PdPtSi2 in P2_1/m, +3.6% biaxial strain in the (010) plane, other dimensions held / DFT (PBEsol) / near-Fermi-level density of states (DOS, window half-width ≈ 0.2 eV): 0.272 states/eV per atom / strain energy Es: 42.02 meV atom⁻¹ / mean biaxial stress (tension positive): 11.77 GPa